formula & system & method & remark & Ru 3d5/2 binding energy shift relative to the substrate peak [eV] & initial-state component of the Ru 3d5/2 binding energy shift with respect to the substrate line [eV] & ΔBE_final(Ru 3d5/2) vs. substrate peak [eV] \\
\hline
bare, unpassivated (110) RuAl & surface Ru atom (bonded to 6 Al and 4 Ru, and to B and Cl of the adsorbate; 0.1 Å above the adsorbate-free surface's top heavy atom; one of 2 alike) beside reacted BCl3 (split into BCl2 (on Ru) and Cl (on Al and Ru)), adsorbate coverage of 1.00 per nm² & r²SCAN ΔSCF on r²SCAN+rVV10 geometries & its lab check passed, but had no case like this; other products may be lower & 0.26 & 0.27 & -0.01 \\